Computed values

Crystal & Symmetry & Theory & Remark & Formation energy [eV/atom] & observed \\
\hline
Pb2Sc2S3Po2 & P-3m1 & rVV10 & - & -0.99 & - \\
FrK2NbO4 (francium potassium niobium oxide) & I-42m & SCAN & doubtful: it includes the strain energy of another functional's geometry & -2.34 & - \\
NaCrS2 (sodium chromium sulfide) & P-3m1 & revTPSS & - & -1.00 & - \\
Fe3Pb2 intermetallic & R-3m & MACE-MPA-0 (machine-learned potential) & - & 0.34 & - \\
Nb3Au intermetallic & P4/nmm & HSE & - & -0.11 & - \\
Co2RhNi2Al5 intermetallic & Amm2 & r²SCAN & doubtful: it includes the strain energy of another functional's geometry & -0.68 & - \\
VMnFeGa intermetallic & P-43m & MACE-MPA-0 (machine-learned potential) & - & -0.28 & - \\
AuCuSb (gold copper antimonide) & P213 & BEEF-vdW & - & 0.04 & - \\
Rb3Cs3Cd6AsP5 & P31m & PET-OMat-S (machine-learned potential) & - & -0.34 & - \\
Ta7Si (tantalum silicide) & I4/mmm & GGA-PBEsol & - & -0.05 & - \\
BiNiO3 (bismuth nickel oxide) & R3c & GGA-PBEsol & - & -1.07 & - \\
Sm6O6TeS2 & P-31m & MACE-MPA-0 (machine-learned potential) & - & -3.12 & - \\
Ba2CaTaO6 & C2/m & MS2 & doubtful: it includes the strain energy of another functional's geometry & -2.96 & - \\
VS (vanadium sulfide) & Fm-3m & optPBE-vdW & not the ground state; doubtful: it includes the strain energy of another functional's geometry & -0.69 & VS (B8, P63/mmc): formation enthalpy = -188 kJ/mol (298 K) \\
MgSc2SnO6 (magnesium scandium tin oxide) & P-3m1 & rev-vdW-DF2 & - & -2.81 & - \\
YCuSi (yttrium copper silicide) & P63/mmc & LDA & - & -0.73 & - \\
HfMo3N4 & C2/m & PET-OMAD-S (machine-learned potential) & - & -0.86 & - \\
Hf4TiSe8Te2 & P3m1 & r2SCAN+rVV10 & - & -1.37 & - \\
Ni5Co2Pt4 intermetallic & Cm & MACE-MPA-0 (machine-learned potential) & - & -0.05 & - \\
Cd4Hg2SeTe5 & Cm & GGA-PBEsol & - & -0.31 & - \\
HfSnPt2S8 (hafnium tin platinum sulfide) & P2/m & LDA & doubtful: it relaxed to a cell whose proportions differ from the given one's by over 8% & -0.87 & - \\
BeHgGe2As4 & I-42m & WC & - & -0.03 & - \\
CuInGa4Se8 (copper indium gallium selenide) & P-42m & optB86b-vdW & doubtful: it includes the strain energy of another functional's geometry & -0.52 & - \\
C10H12N2 & P-1 & PET-OMat-S+D3(BJ) (machine-learned potential) & doubtful: it relaxed to a cell whose proportions differ from the given one's by over 8% & -0.13 & - \\
Ag2SO3 & P21/c & SevenNet-0 (machine-learned potential) & - & -0.74 & formation enthalpy = -116 kcal/mol \\
GeBi2S4 & I-4m2 & LDA & - & -0.34 & - \\
Hf2N2Se & P-3m1 & vdW-DF3-opt1 & - & -1.87 & - \\
Zn2Al3GaTe8 (zinc aluminum gallium telluride) & C2 & LAK & doubtful: it includes the strain energy of another functional's geometry & -0.52 & - \\
Cd4Be3S6Se & R3m & GGA-PBEsol & - & -0.66 & - \\
Pd2InSn intermetallic & Pmmm & TPSS & doubtful: it includes the strain energy of another functional's geometry & -0.35 & - \\
SrCaAu2In2 intermetallic & P-3m1 & HSE & doubtful: it includes the strain energy of another functional's geometry & -0.65 & - \\
NbCl5 (niobium chloride) & P63/mmc & LDA & - & -1.40 & NbCl5 (C2/m): formation enthalpy = -797.1 kJ/mol (298 K) \\